| compound | space group | method | remark | top zone-centre optical mode [cm-1] | experimental value |
|---|---|---|---|---|---|
| IrCuAl3 | P3m1 | SevenNet-l3i5 (machine-learned potential) | without LO-TO splitting | 349 | - |
| Al$_{3}$NiPtTi | No. 38 | EAM (force field) | doubtful: it relaxed to a cell whose proportions differ from the given one's by over 8%; without LO-TO splitting | 310 | - |
| LaSr | No. 187 | PET-MAD-S 1.6 (machine-learned potential) | without LO-TO splitting | 103 | - |
| ordered PtGe$_{0.5}$Si$_{0.5}$ | No. 26 | PET-OMat-S (machine-learned potential) | without LO-TO splitting | 370 | - |
| ordered PbS$_{0.6}$Te$_{0.4}$ | No. 166 | PET-MAD-S 1.6 (machine-learned potential) | without LO-TO splitting | 231 | - |
| Hf2PtNiGe2 | R3m | SevenNet-0 (machine-learned potential) | without LO-TO splitting | 202 | - |
| ordered Cs$_{0.5}$Rb$_{0.5}$I | No. 166 | DFT (PBE) | without LO-TO splitting | 71 | - |
| AlNaSSe | No. 160 | DFT-LDA | without LO-TO splitting | 411 | - |
| C$_{2}$MoSi | No. 186 | DFT (PBEsol) | without LO-TO splitting | 779 | - |
| Ta2Nb2Mo2C3 | C2/m | PET-MAD-S 1.6 (machine-learned potential) | without LO-TO splitting | 653 | - |
| GaSbP6 | R3m | DFT (PBEsol) | without LO-TO splitting | 387 | - |
| FeMnNi | No. 156 | MACE-MPA-0 (machine-learned potential) | without LO-TO splitting | 225 | - |
| Ge$_{2}$N$_{4}$Sn | No. 11 | MACE-MPA-0+D3(BJ) (machine-learned potential) | without LO-TO splitting | 798 | - |
| ordered Ga$_{0.8}$Al$_{0.2}$Sb | No. 160 | PET-OMAD-S+D3(BJ) (machine-learned potential) | without LO-TO splitting | 332 | - |
| Ni$_{2}$RuSi$_{6}$ | No. 164 | DFT (PBEsol) | without LO-TO splitting | 398 | - |
| Sr4In2PN | Amm2 | PET-OMat-S (machine-learned potential) | without LO-TO splitting | 340 | - |
| BrCrLiP | No. 156 | DFT (PBEsol) | without LO-TO splitting | 362 | - |
| Cd$_{3}$Hg$_{2}$SeTe$_{4}$ | No. 119 | DFT (PBE) | without LO-TO splitting | 157 | - |
| ordered Cd$_{0.8}$Zn$_{0.2}$Te | No. 44 | bond-order (force field) | without LO-TO splitting | 230 | - |
| Pb$_{4}$SeSnTe$_{4}$ | No. 160 | PET-OMAD-S (machine-learned potential) | without LO-TO splitting | 137 | - |
| In5P3As2 | R3m | DFT (PBEsol) | without LO-TO splitting | 321 | - |
| BiSbSe$_{3}$ | No. 160 | PET-OMAD-S+D3(BJ) (machine-learned potential) | without LO-TO splitting | 200 | - |
| CoIrSi$_{2}$ | No. 4 | MACE-MPA-0+D3(BJ) (machine-learned potential) | without LO-TO splitting | 439 | - |
| AgBi$_{2}$CoY$_{2}$ | No. 160 | PET-OMat-S (machine-learned potential) | without LO-TO splitting | 179 | - |
| C$_{4}$Si$_{3}$W | No. 156 | PET-MAD-S 1.6 (machine-learned potential) | without LO-TO splitting | 858 | - |
| GeMoSi$_{5}$W$_{2}$ | No. 42 | PET-MAD-S 1.6 (machine-learned potential) | without LO-TO splitting | 425 | - |
| MoS$_{2}$Te$_{2}$W | No. 8 | PET-OMAD-S+D3(BJ) (machine-learned potential) | without LO-TO splitting | 409 | - |
| SiWZr | No. 46 | DFT (PBEsol) | without LO-TO splitting | 426 | - |
| Al$_{3}$As$_{5}$GaIn | No. 44 | PET-OMAD-S (machine-learned potential) | without LO-TO splitting | 374 | - |
| Cd$_{2}$Se$_{2}$Te$_{3}$Zn$_{3}$ | No. 160 | MACE-MPA-0 (machine-learned potential) | without LO-TO splitting | 210 | - |
| NbO$_{4}$Y | No. 13 | MACE-MPA-0 (machine-learned potential) | without LO-TO splitting | 756 | NbO4Y (M fergusonite (monoclinic), C2/c): highest zone-centre phonon 832 cm⁻¹ (Raman-active modes only, Raman spectroscopy) |
| Sn2GeSTe2 | P3m1 | DFT (PBEsol) | without LO-TO splitting | 195 | - |